Computed values

The etch step (*O)3Si(CF3) + H2O(g) → (*O)3Si(OH) + CHF3(g) (H2O replacing CF3) on α-cristobalite SiO<sub>2</sub>(101) at a single-silanol coverage of 4.9 groups/nm² (1.63 nm² cell) was studied in HSE06-D3(BJ)//r2SCAN+rVV10 with a ωB97M-V cluster correction (remark: not checked against measurements), where its adsorption energy before reaction (negative if bound) equals -0.54 eV, its reaction energy (from the separated reactants to the separated products) equals -1.51 eV, its reaction energy (from the separated reactants to the adsorbed products, before desorption) equals -1.78 eV and its desorption energy of the gaseous product equals 0.28 eV.
The metal with the most spin at an O vacancy (charge +1) in amorphous indium gallium zinc oxide with an atomic ratio of In:Ga:Zn = 1:1:2 was studied in LAK on r2SCAN geometries (remark: not checked against measurements; a learned potential made the glass; the isotropic part lacks core polarization; such forms are almost never the stable ones; some sites may ionize in a larger cell; some sites aren't minima in HSE06), where its isotropic ⁶⁹Ga hyperfine coupling (mean over 17 sites where that is Ga) equals 1364 MHz, its isotropic ⁶⁹Ga hyperfine coupling (lowest of 17 sites where that is Ga) equals 760 MHz, its isotropic ⁶⁹Ga hyperfine coupling (highest of 17 sites where that is Ga) equals 2077 MHz and its scatter (1σ) of the isotropic ⁶⁹Ga hyperfine coupling (over 17 sites where that is Ga) equals 417 MHz.
F on O's site in amorphous In-Ga-Zn oxide (In:Ga:Zn = 2:1:1) (at an O site originally bonded to Zn at 1.91 Å, Zn at 1.95 Å, In at 2.18 Å, In at 2.28 Å, Fermi level at the conduction band minimum, against ½F2 and ½O2) was studied in HISS (remark: a learned potential made the glass; not checked against measurements; one site in one model; includes a lasting rearrangement of the glass), where its formation energy (charge -1) equals 1.08 eV.
Within r2SCAN+rVV10, the reaction HfCp(NMe2)3 → C11H22HfN3* + H* (by C-H scission; HfCp(NMe2)3 = (cyclopentadienyl)tris(dimethylamido)hafnium) at a full inhibitor layer of butanal (bound by butanal → C4H7O* + ½ H2; 4.0 per nm²) on bare W(110) (1.48 nm² cell) (remark: not checked against measurements) is found to have a transition-state energy (relative to the separated reactants) of 1.30 eV, an activation barrier (from the adsorbed state) of 2.00 eV and a shift of the transition-state energy by the inhibitor (inhibited less uninhibited surface, each at its best site) of 4.51 eV.